{"formula": "monoclinic Ti2Ag3", "sg": "C2/m, #12", "xc": "r²SCAN+rVV10", "density of electronic states g(E) within roughly 0.2 eV on either side of the Fermi level [states/eV per atom]": 0.702, "spin polarization around the Fermi energy [%]": 13.06, "largest local magnetic moment (spin contribution) [μB]": 1.328}
{"formula": "trigonal InGa2N2As", "sg": "P3m1, #156", "xc": "MN15-L", "density of electronic states g(E) within roughly 0.2 eV on either side of the Fermi level [states/eV per atom]": 0.079}
{"formula": "tetragonal ScRhAu2", "sg": "P4/mmm, #123", "xc": "HSE", "density of electronic states g(E) within roughly 0.2 eV on either side of the Fermi level [states/eV per atom]": 0.137}
{"formula": "cubic HfPd3", "sg": "Pm-3m, #221", "xc": "r²SCAN+SOC", "density of electronic states g(E) within roughly 0.2 eV on either side of the Fermi level [states/eV per atom]": 0.198}
{"formula": "Ti3Te5Se", "sg": "R3", "xc": "rMS-RPBEl", "density of electronic states g(E) within roughly 0.2 eV on either side of the Fermi level [states/eV per atom]": 0.450}
{"formula": "orthorhombic Ti2ZrC3", "sg": "Immm, #71", "case": "in the Ti2VC3 lattice", "xc": "r²SCAN+SOC", "density of electronic states g(E) within roughly 0.2 eV on either side of the Fermi level [states/eV per atom]": 0.120}
{"formula": "tetragonal VMnCd", "sg": "I4mm, #107", "xc": "LAK", "density of electronic states g(E) within roughly 0.2 eV on either side of the Fermi level [states/eV per atom]": 0.420, "mean carrier speed at the Fermi energy [10⁵ m/s]": 2.156}
{"formula": "hexagonal TiVInC", "sg": "P-6m2, #187", "xc": "LDA", "density of electronic states g(E) within roughly 0.2 eV on either side of the Fermi level [states/eV per atom]": 0.651}